Computed values

H at an interstitial site in low-density amorphous InGaZnO4, ρ = 5.24 g cm⁻³, Ga–H–Zn bridge in charge state -1, Ga–H 1.63 Å, H–Zn 1.75 Å, min. H···O separation 2.68 Å; r2SCAN meta-GGA (remark: a learned potential made the glass; this method's wavenumbers just missed their lab check); ω_max of H (harmonic) 1664 cm-1; net atomic charge of H from Bader analysis -0.42 e